| crystal | system | functional | remark | defect formation energy, EF set by the metal electrode, μ from the total energy of the O2 molecule [eV] | scavenging energy of this site's O into the electrode onto an inner N site, the displaced N moving towards or into the interface (negative if favorable) [eV] | O scavenging energy with this site's O substituting at an already empty N site in the electrode (negative = energy gain) [eV] | interface segregation energy of O from this site, nearer interface (negative if favourable) [eV] |
|---|---|---|---|---|---|---|---|
| oxygen vacancy in TiN(001)/m-HfO2(010)/TiN(001) stack (+3.7 O/nm²) | within the monoclinic HfO2 layer, d = 10.0 Å from the electrode's outermost plane, interface 1, 3 Hf neighbours, 9.4×10¹³ cm^-2 | HSE06 | one site in one model; includes a wider rearrangement of the stack; not checked against measurements | 6.25 | 7.28 | 2.45 | 4.10 |